First-principles data

Within DFT (PBEsol), tetragonal intermetallic CrMoNi8 (space group P4/m, no. 83) is found to have a volume per atom of 10.8 Å³/atom.

tetragonal TbFe2B2 (terbium iron boride) (space group I4/mmm, no. 139) was studied in DFT (PBEsol), where its formation energy per atom equals -0.50 eV atom⁻¹.

Within DFT (PBEsol), cubic silver astatide (space group F-43m, no. 216) is found to have a formation energy per atom of -0.20 eV atom⁻¹.

tetragonal YNiSiN (space group P4/nmm, no. 129) was studied in HSE06 hybrid DFT, where its electronic density of states near the Fermi level (within about 0.2 eV) equals 0.277 states/eV per atom.

monoclinic InCl2Br (space group C2/m, no. 12) (+4.5% shear deformation between [010] and [001]) was studied in HISS, where its theoretical E_g equals 4.88 eV.

Within HSE06 hybrid DFT, monoclinic LaY2Cu3O6 (lanthanum yttrium copper oxide) (space group C2/m, no. 12) is found to have a theoretical E_g of 3.90 eV.

tetragonal Ga4N2PAs (space group P-42m, no. 111) was studied in DFT (PBEsol), where its volume per atom equals 15.9 Å³/atom.

orthorhombic BeZn4Se3Te2 (space group Imm2, no. 44) (-1.5% uniaxial strain parallel to [010]) was studied in HLE17, where its theoretical min. direct gap equals 2.057 eV.

Within DFT (PBEsol), tetragonal cesium tetrabromopalladate(II) (space group I4/mmm, no. 139) is found to have a theoretical E_g of 1.46 eV.

monoclinic InGa3AsSb3 (space group Pm, no. 6) was studied in r2SCAN meta-GGA, where its formation energy per atom equals -0.24 eV atom⁻¹.

ZnPd2Cu (space group Fm-3m) (+0.8% biaxial strain in the (110) plane) was studied in HSE03, where its volume per atom equals 13.9 Å³/atom.

Within r2SCAN+SOC, tetragonal intermetallic HfTi3Mo2Pt2 (space group I4mm, no. 107) (under biaxial strain of +2.4% in the (110) plane, other dimensions fixed) is found to have an electronic density of states near the Fermi level (within about 0.2 eV) of 0.649 states/eV per atom.

Within r2SCAN meta-GGA, Rb2Te5 (space group C2/m) is found to have a volume per atom of 40.3 Å³/atom.

Within DFT-LDA, monoclinic vanadium(II) chloride (space group C2/m, no. 12) is found to have a theoretical E_g of 0.85 eV.

rhombohedral Ga7P2As3Sb2 (space group R3m, no. 160) was studied in DFT (PBEsol), where its lowest optical phonon frequency at Γ (imaginary shown as negative) equals 30.92 cm^-1, its orientation-averaged phonon thermal conductivity at 300 K equals 15.55 W/mK, its κ_L perpendicular to c at 300 K equals 18.28 W/mK and its average lattice thermal conductivity of the isotopically pure crystal at 300 K equals 15.84 W/mK.

monoclinic CuAs3O8 (space group C2/m, no. 12) was studied in r2SCAN meta-GGA, where its lowest optical phonon frequency at Γ (imaginary shown as negative) equals 36.86 cm^-1.

Within DFT (PBEsol), orthorhombic intermetallic CaAgZnAl2 (space group Imm2, no. 44) is found to have a bulk modulus of 65 GPa.

BaGaSi (space group P-6m2) was studied in r2SCAN+D3(BJ), where its basal-plane resistivity scaling figure of merit (ρ_0λ) equals 17.76 10⁻¹⁶ Ω m² and its ρ_0 × λ (∥ c) equals 51.64 10⁻¹⁶ Ω m².

NiCu3Ga2 (space group P-3m1) was studied in PET-OMat-S (machine-learned potential), where its bulk modulus equals 117 GPa.

Within DFT (PBEsol), ramsdellite titanium dioxide (space group Pnma, no. 62) ((100) in-plane biaxial strain of +1.2%) is found to have an energy relative to the unstrained structure of 2.305 meV per atom and a ⟨σ_∥⟩ (tension positive) of 2.676 GPa.

tetragonal Al3As2Sb (space group I-4m2, no. 119) (at 6 gigapascals) was studied in HSEsol, where its volume per atom equals 22.8 Å³/atom.

rhombohedral Cd2Zn3S2Te3 (space group R3m, no. 160) (at 1.5 gigapascals) was studied in MACE-MPA-0 (machine-learned potential) (remark: without LO-TO splitting), where its highest phonon wavenumber at q = 0 (without LO–TO splitting) equals 286 cm^-1.

Within N12, orthorhombic TaNbSb2O10 (space group Amm2, no. 38) is found to have a m_e* of 1.04 m_0.

Within PET-OMat-S (machine-learned potential), hexagonal intermetallic PtZn2Ga (space group P6_3/mmc, no. 194) is found to have a C44 of 28.41 GPa, a polycrystalline Poisson's ratio ν (Hill average) of 0.349, a longitudinal wave velocity of the polycrystalline aggregate of 4.018 km/s, an isotropic aggregate V_S of 1.933 km/s and a Debye temperature derived from elastic moduli of 255.6 K.